Calculated properties

| crystal | space group | theory | result |
|---|---|---|---|
| Ir5RuCr6 | Immm | r2SCAN | nearest neighbours (Cr–Ir) 2.65 Å; nearest neighbours (Cr–Ru) 2.66 Å |
| Mn8ZrHf3 | R3m | r2SCAN | nearest neighbours (Mn–Mn) 2.56 Å; nearest neighbours (Hf–Mn) 3.00 Å; nearest neighbours (Zr–Mn) 3.01 Å |
| PtRu3V2 | I41/amd | r2SCAN | nearest neighbours (Ru–Pt) 2.65 Å; nearest neighbours (V–Ru) 2.65 Å |
| BeLa2SrO5 | Pna21 | r2SCAN | nearest neighbours (Be–O) 1.62 Å; nearest neighbours (La–O) 2.40 Å; nearest neighbours (Sr–O) 2.57 Å |